Computed values

otherwise H-covered Si(001)-2×1, reaction GeH4(g) → GeH3* + H* (dissociative adsorption) at the two atoms of one dimer (bare Ge and bare Ge), 2.36 nm² cell by r2SCAN+rVV10 -> ZPE shift of the forward reaction barrier, from the adsorbed state -0.05 eV, change in the transition-state energy on including ZPE, versus separated reactants -0.02 eV, ZPE contribution to the adsorption energy of the precursor state before reaction 0.02 eV, ZPE correction to the reaction energy, separated reactants → product 0.04 eV
clean Si(001) 2×1, reaction Si2H6(g) → Si2H5* + H* (dissociative adsorption) at the two atoms of one dimer (bare Si and bare Si), A = 2.36 nm² per surface cell by r2SCAN+rVV10 -> ZPE shift of the forward reaction barrier, from the adsorbed state -0.02 eV, change in the transition-state energy on including ZPE, versus separated reactants 0.00 eV, ZPE contribution to the adsorption energy of the precursor state before reaction 0.02 eV, ZPE correction to the reaction energy, separated reactants → product 0.04 eV
clean GaN(10-10), reaction N2H4(g) → NH2* + NH2* (dissociative adsorption; NH2 goes to the Ga atom and NH2 to the N atom) at two top atoms that surface each other across a trough (bare Ga and bare N), 1.32 nm² cell by r2SCAN+rVV10 -> ZPE shift of the forward reaction barrier, from the adsorbed state -0.15 eV, change in the transition-state energy on including ZPE, versus separated reactants -0.07 eV, ZPE contribution to the adsorption energy of the precursor state before reaction 0.08 eV, ZPE correction to the reaction energy, separated reactants → product 0.03 eV
a-SiO2 (1.4 free OH nm⁻²), etch step (*O)3SiF + H2O(g) → (*O)2SiF(OH) + *OH (H2O breaking the Si-O back bond), Si site, starting coordination 1 F (1.58 Å) + 3 O (1.62, 1.64, 1.66 Å), rupture of the 1.66 Å bond, lateral cell area 1.45 nm² by r2SCAN+rVV10 (remark: one patch of a glass that a learned potential made; one site of one small amorphous model; the surface is metastable, as it has a lower form) -> zero-point energy term ΔZPE in the reaction barrier from the adsorbed state -0.05 eV, transition-state ZPVE relative to that of the separated reactants 0.04 eV, zero-point contribution to the adsorption energy of the reactant 0.09 eV, zero-point energy correction to the reaction energy relative to the separated reactants 0.13 eV
H-passivated Ge(111), one H per top Ge, reaction Ge-H* + SiMe3(NMe2) → Ge-SiMe3* + HNMe2 (ligand exchange on a hydrogen-ended surface), A = 1.25 nm² per surface cell by r2SCAN+rVV10 -> ZPE shift of the forward reaction barrier, from the adsorbed state 0.12 eV, change in the transition-state energy on including ZPE, versus separated reactants 0.12 eV, ZPE contribution to the adsorption energy of the precursor state before reaction 0.00 eV, change in zero-point energy from the separated reactants to the separated products 0.12 eV
NH2/NH-terminated β-Si3N4(0001) (6.0 NH2 nm⁻², 6.0 NH nm⁻²), reaction N-H* + Si(OEt)4 → N-Si(OEt)3* + EtOH (first ligand exchange), A = 1.50 nm² per surface cell by r2SCAN+rVV10 -> ZPE shift of the forward reaction barrier, from the adsorbed state -0.10 eV, change in the transition-state energy on including ZPE, versus separated reactants -0.09 eV, ZPE contribution to the adsorption energy of the precursor state before reaction 0.00 eV, change in zero-point energy from the separated reactants to the separated products -0.02 eV
otherwise hydrogen-terminated 4H-SiC(000-1) surface with steps one bilayer high, reaction F* + H* → HF(g) (recombinative desorption) at an atom of a step's edge and the lower terrace's nearest (Si-F and C-H), A = 2.62 nm² per surface cell by r2SCAN+rVV10 (remark: the saddle may be that of another motion) -> zero-point correction to the activation barrier -0.08 eV
AlN(10-10), with one NH2 on each top Al and one H on each top N, reaction N-H* + AlMe2Cl → N-AlMeCl* + CH4 (first ligand exchange), 0.93 nm² cell by r2SCAN+rVV10 -> ZPE shift of the forward reaction barrier, from the adsorbed state -0.10 eV, change in the transition-state energy on including ZPE, versus separated reactants -0.02 eV, ZPE contribution to the adsorption energy of the precursor state before reaction 0.08 eV, change in zero-point energy from the separated reactants to the separated products 0.04 eV
fluorinated m-HfO2(-111) with 18.3 F/nm², ligand transfer F* + BCl3 → Cl* + BFCl2, which hands Cl to a top Hf atom (originally bonded to 5 F and 3 O), surface area of 1.31 nm² per cell by r2SCAN+rVV10 (remark: the starting site has a lower form; the surface is metastable, as it has a lower form) -> difference in zero-point energy between the transition state and the adsorbed state (TS minus adsorbed) 0.00 eV, difference in zero-point vibrational energy between the transition state and the separated reactants 0.01 eV, zero-point energy contribution to the adsorption energy prior to reaction 0.02 eV
Mo(110) clean surface, reaction AlMe* → Al* + Me* (further dissociation; following AlMe3 → AlMe2* + Me* and then AlMe2* → AlMe* + Me*; the grafted Al is bonded to four Mo of the surface), A = 1.12 nm² per surface cell by r2SCAN+rVV10 -> zero-point correction to the activation barrier -0.02 eV
otherwise hydrogen-terminated diamond(111), reaction C2H2(g) → C2H2* (addition to dangling bonds; one C atom bonds to each site) at two neighbouring top atoms (bare C and bare C), A = 0.88 nm² per surface cell by r2SCAN+rVV10 (remark: its electronic state is in doubt) -> ZPE shift of the forward reaction barrier, from the adsorbed state -0.02 eV
H/Si(001)-(2×1) with one Sn atom at the nearest like surface site not directly bonded to the active site, reaction H* + H* → H2(g) (recombinative desorption) at neighbouring atoms of two dimers in one row (Si-H and Si-H), A = 2.36 nm² per surface cell by r2SCAN+rVV10 -> zero-point correction to the activation barrier -0.10 eV, ZPE contribution to the reaction energy, taken to the separated products -0.16 eV